gaseous MoF5(NH2)⁻, doublet, anion of: amidopentafluoromolybdenum / ωB97X-D3(BJ) / shortest centre–ligand Mo–F bond distance: 1.872 angstrom / longest Mo–F distance from the central atom to a ligand: 1.949 angstrom / Mo–N interatomic distance: 1.935 angstrom / smallest F–Mo–F valence angle: 85 deg / largest F–Mo–F bond angle: 175 deg / minimum F-Mo-N angle: 88 deg
ferroelectric o-phase (Pca21) HfO2 (001) layer between two grounded Ir (111) contacts, thickness 8 cation planes, fcc-Ir strained in plane to the ferroelectric, atomically sharp interfaces, monodomain, polarization with respect to the cubic fluorite phase / LDA on r2SCAN+rVV10 geometries (remark: the same calculation in HSE06 missed its lab check; the electrode is strained by up to 6.4%) / electron Schottky barrier height with polarization pointing away from the interface: 2.45 eV / electron injection barrier at the electrode to which the polarization points: 2.49 eV / hole Schottky barrier height with polarization pointing away from the interface: 1.85 eV / p-type SBH (polarization into the interface): 1.81 eV
a-SiO2 with F coverage of 4.1 nm⁻², C atom (in C2H4O; bonded to H, O and C, and to O of the surface) of reacted MeCHO (inserted into a surface Si-O bond), θ = 0.69 nm⁻² / r2SCAN ΔSCF on r2SCAN+rVV10 geometries (remark: its lab check passed, but had no case like this; one small patch, and a learned potential made the glass; the surface is metastable, as it has a lower form; other products may be lower) / BE(C 1s) relative to E_vac of the surface prior to adsorption (single-line experimental calibration): 294.46 eV
hexagonal Os (space group P63/mmc) / r²SCAN (remark: not checked against measurements) / bulk ballistic conductance per unit area along [1-210] at room temperature: 1.17 ×10¹⁵ S/m²
amorphous InGaZnO4 quenched at 3 K/ps, In atom (with a share of the trapped electrons; neighbours O at 2.19, 2.24, 2.29 and 2.33 Å; H at 1.96 Å; nearest metal In at 2.93 Å; 1.81 Å from the defect) at an O vacancy holding one H (charge -1; as H on metal; the missing O was bonded to 2 In and 1 Zn; nearest metals In at 1.8 Å, In at 1.8 Å, Zn at 2.0 Å, Ga at 3.0 Å and Ga at 3.4 Å) / LAK ΔSCF on r2SCAN geometries (remark: not checked against measurements; a learned potential made the glass; metals trap two of the electrons, and in HSE06 such forms are almost never as stable as charge +1; without the cell's charged background, about 0.2 eV higher per unit of positive charge) / In 3d core-level binding energy shift relative to the In average in the defect-free film: 0.02 eV
monoclinic HfO2, N_{O}, O site with 3 Hf ligands, mean bond length 2.08 Å, net spin moment 1 μB when the charge is +4 and 0 μB when it is +3, metastable geometry at charge +4 / HSE (remark: it has rearranged away from the named sites; one charge is never the lowest (negative U); such values missed their lab check) / 0 K emission peak width (FWHM) for capture of a CBM electron by the +4 charge state: 0.58 eV
SiH2F* → SiH2* + F* on Mo(110) / RPBE//rev-vdW-DF2 / transition-state energy relative to the adsorbed reactant: 0.83 eV
0.25 ML O(hcp)/Ru(0001)-(2×2), Si atom (in C3H7ClSi; bonded to C and Cl, and to O and Ru of the surface) of reacted Si(nPr)Cl3 (split into C3H7ClSi (on O and Ru) and 2 × Cl (on Ru)), θ = 0.99 nm⁻² / r2SCAN on r2SCAN+rVV10 geometries (remark: other products may be lower) / initial-state Bader charge of Si (no core hole): 2.24 e / q_Bader(Si) with the core hole (hole charge included): 1.50 e / screening electrons gained by the adsorbate with the core hole (Bader count, which overstates charge transfer): 1.20
a free-standing (001) film of 6 cation layers cut from θ (C2/m) Al2O3, indexed on a 11.8 × 2.9 × 5.6 Å cell, 2×1 cell, with 2 HF taken up on each face per 34 Å² cell / r2SCAN on r2SCAN+rVV10 geometries (remark: not checked against measurements; sensitive to the arrangement of H) / absolute electrostatic potential energy difference between the vacuum regions on either side of the slab: 0.00 eV
vapor-phase Sn(SiH3)4 splitting into neutral Sn(SiH3)3 and SiH3 fragments / r2SCAN-D4//ωB97X-D3(BJ) (remark: not checked against measurements) / D_0: 2.54 eV
gaseous PhNMe2, name: N,N-dimethylaniline / binary-encounter-Bethe (BEB) theory on Hartree-Fock orbitals with an ωB97M-V threshold / peak value of the total electron ionisation cross-section Q_ion: 20.3 Å²
Re on W's site beside O on Se's site in free-standing monolayer 2H-WSe2 / HSE (remark: such sites, shapes and spins missed their lab check) / N_↑ − N_↓ (q = +1): 0.0 μB / d_min(Re–O) in charge state +1: 2.07 angstrom / net Bader charge of Re in the +1 charge state: 0.86 e / d_min(O–W) in charge state +1: 2.05 angstrom / net Bader charge of O in the +1 charge state: -1.12 e / N_↑ − N_↓ (q = 0): 1 μB
*SiH2F → *SiH2 + *F on the Ni/Si-terminated NiSi(111) facet / optB88-vdW//rev-vdW-DF2 (remark: the same calculation in rev-vdW-DF2 missed its lab check) / transition-state energy relative to the adsorbed reactant: 0.63 eV
gas-phase reaction Al(hfac)(CH3)2 → Al(CH3)2 + hfac, hfac: hexafluoroacetylacetonate / r2SCAN+rVV10//PBE0-D3(BJ) (remark: not checked against measurements) / enthalpy change for the reaction at 298 K: 574.9 kJ/mol
cubic NbC (space group Fm-3m), Al_{Nb}, chemical potentials bounded by the elemental phases or spontaneous vacancy formation, competing compounds not considered / r²SCAN (remark: not checked against measurements) / defect formation energy of dissolved Al, Nb-rich chemical potentials, bulk Al reference: 0.52 eV / defect formation energy of dissolved Al, C-rich chemical potentials, bulk Al reference: 0.45 eV
m-ZrO2, Os_{Zr}, M_tot = 1 μ_B at q = +3, M_tot = 2 μ_B at q = +2 / r²SCAN (remark: such values missed their lab check) / 0 K emission peak width (FWHM) for capture of a CBM electron by the +3 charge state: 0.49 eV
ZrO2 in the antipolar Pbca structure, dual-substituted on the cation sublattice with 12.5% Y and 12.5% Nb, unstressed, disorder represented by a single Zr24Y4Nb4O64 quasirandom cell / LDA (remark: not checked against measurements) / total energy difference with respect to the polar Pca2_1 polymorph: -11.1 meV per formula unit
gas-phase reaction SiH2(py) → SiH2 + pyridine, py: pyridine / a collision-limit estimate on CCSD(T)//PBE0-D3(BJ) (remark: not checked against measurements) / maximum possible log10 k∞ at 200 °C, k∞ in s⁻¹: 3.8 / maximum possible log10 k∞ at 300 °C, k∞ in s⁻¹: 6.2 / maximum possible log10 k∞ at 400 °C, k∞ in s⁻¹: 7.9
gaseous Se(SH)2, name: bis(sulfanyl)selenium / binary-encounter-Bethe (BEB) theory on Hartree-Fock orbitals with an ωB97M-V threshold (remark: not checked against measurements) / total EI cross section (70 eV): 12.0 Å² / total EI cross section (100 eV): 11.1 Å² / total EI cross section (200 eV): 8.24 Å² / total EI cross section (500 eV): 4.58 Å² / total EI cross section (1000 eV): 2.71 Å²
boron-doped wurtzite AlN (2.08% of cation sites), cell and ions relaxed to zero stress, one Al47BN48 SQS cell, single ferroelectric domain / r2SCAN+rVV10 (remark: this method missed its lab check) / piezoelectric coefficient d33: 5.0 pm/V / piezoelectric coefficient d31: -2.0 pm/V / piezoelectric coefficient d15: -2.4 pm/V / piezoelectric strain coefficient d33,f of a laterally clamped film, along c: 3.83 pm/V
gaseous Ti(OEt), name: ethoxotitanium / binary-encounter-Bethe (BEB) theory on Hartree-Fock orbitals with an ωB97M-V threshold (remark: not checked against measurements; Hartree-Fock's electronic state may differ from DFT's; a ground state's spin is unsure) / total EI cross section (8 eV): 0.755 Å² / total EI cross section (10 eV): 1.46 Å² / total EI cross section (12 eV): 2.18 Å² / total EI cross section (15 eV): 3.41 Å² / total EI cross section (20 eV): 5.66 Å² / total EI cross section (30 eV): 8.66 Å²
reaction Cu(iPr-amd)* + H* → Cu* + HiPr-amd* on Al-terminated θ-CuAl2(001), HiPr-amd: N,N'-diisopropylacetamidine, iPr-amd: N,N'-diisopropylacetamidinate / harmonic transition-state theory on rev-vdW-DF2 (remark: this method missed its lab check on barriers; the saddle is only one stage's, and another may be higher; DFT didn't follow the whole path) / log10 of the site-normalized forward rate constant in s⁻¹ at unit coverages, 200 °C: -1.6 / log10 of the site-normalized forward rate constant in s⁻¹ at unit coverages, 300 °C: 1.0 / log10 of the site-normalized forward rate constant in s⁻¹ at unit coverages, 400 °C: 2.8
hafnium silicate model compound Si(OH)3-OHf(OH)3 undergoing Si–O cleavage by HF2⁻ in aqueous medium, microsolvated by 3 extra waters, 1 mol/L etchant, associative route / ωB97M-V/SMD//B3LYP-D4 (remark: this method missed its lab check; includes the metal's uptake of water; the metal may hold too few waters; forms with a further bridge, which can be much lower, were left out) / E_elec(RC) rel. to isolated reactants: -154.3 kJ/mol / electronic energy ΔE of transition state 1 (hydrogen transfer and Si–F bond formation) referenced to the free reactants: -92.1 kJ/mol / electronic energy of the intermediate adduct with respect to the isolated reactants: -129.6 kJ/mol / electronic energy of TS2 (Si-O bond cleavage) relative to the separated reactants: -120.8 kJ/mol / electronic energy of the exit-channel complex relative to the separated-reactant asymptote: -161.2 kJ/mol
bare Cu(111), reaction [C4H9S]* + Hf(NEtMe)4 → NEtMe* + [C4H9S]Hf(NEtMe)3* (Hf(NEtMe)4 = tetrakis(ethylmethylamido)hafnium) at a full inhibitor layer of butanethiol (bound by BuSH → C4H9S* + ½ H2; 6.1 per nm²), 1.48 nm² cell / optB88-vdW//r2SCAN+rVV10 (remark: not checked against measurements; a product has no bond to the surface, and might desorb; a surface atom is drawn up, over an unknown barrier; the separated products may be too high) / reaction energy from the separated reactants to the separated products: 3.68 eV
initially bare Pt(111), after adsorbing 5.0 I per nm², removal of one surface atom as PtI4(g), 0.80 nm² cell / r2SCAN+rVV10 (remark: not checked against measurements; an upper bound; r2SCAN+rVV10's magnetism here may be an artefact) / ΔE_rem (minimum over sites found, any ligands supplied by the surface): 9.12 eV
SiC (space group P63mc), interstitial He at the double Shockley stacking fault (6,2) on (0001), 4H polytype, Zhdanov numbers counted towards the Si face, charge 0, relative to its lowest site in the bulk / PBEsol on rescaled r2SCAN geometries (VASP) (remark: not checked against measurements) / site energy E_site for a position adjacent to 4 Si and offset 0.3 Å from the middle of the fault toward the anion-polar face: 0.530 eV
amorphous ternary oxide containing indium and gallium in a mole ratio of 1 to 2, O atom (bonded to 1 In and 2 Ga at 1.84 to 2.10 Å), defect-free, melt-quenched sample 1 / HSE06 on r2SCAN geometries (remark: such values missed their lab check; a learned potential made the glass) / C_Q(¹⁷O): 4.47 MHz
adsorbed RuF5 on Al-terminated RuAl(100) / rev-vdW-DF2 / vibrational zero-point energy change accompanying adsorption: 0.03 eV / q_Bader(ads): -2.98 e / work-function difference between the surface with and without the adsorbate, one adsorbate per 1.07 nm²: 2.22 eV / wavenumber of the stiffest harmonic adsorbate mode: 578 cm⁻¹
cubic In2O3, C_{O}-H_{i}, charge +1, atom: In with 1 C at 2.09 Å and 5 O at 2.11 to 2.57 Å, 2.1 Å from the defect / HSE06 ΔSCF on r2SCAN geometries (remark: such values missed their lab check, which had only other elements) / In 3d BE shift referenced to the same crystallographic site in the pristine host: 0.01 eV / In 3d core-level binding energy shift relative to the average over In sites in the perfect crystal: 0.03 eV
metathesis reaction Rh(CH2CHCH2)(CO)2 + BH3 → RhH(CO)2 + BH2CH2CHCH2 in the gas phase / ωB97X-D3(BJ) / length of the newly formed Rh–H bond in the first product: 1.52 angstrom / Rh–H Mayer bond order in the first product (new bond): 0.92 / Hirshfeld partial charge on the Rh atom of the first product: 0.08 e / length of the newly formed B–C bond in the second product: 1.57 angstrom / Mayer bond order (MBO) of the newly formed B–C bond in the second product: 1.07 / partial atomic charge of boron in the second product (Hirshfeld method): 0.10 e
CaTiO3 perovskite, (110) film at +2% biaxial strain, space group Pna21 / r2SCAN+rVV10 (remark: not checked against measurements) / strain energy relative to the unstrained cell: 30.5 meV per formula unit / average in-plane normal stress (positive in tension): 4.7 GPa
the reaction CH3CH2CH2* → CH3CH2CH* + H* on Ir(211) / harmonic transition-state theory on optB88-vdW//rev-vdW-DF2 (remark: the same calculation in rev-vdW-DF2 missed its lab check on barriers) / log10 k_f(200 °C) in s⁻¹: 12.6 / log10 k_f(300 °C) in s⁻¹: 12.7 / log10 k_f(400 °C) in s⁻¹: 12.8 / common logarithm of the rate constant of the back reaction in s⁻¹ per site, at 300 °C and unit coverages: 7.6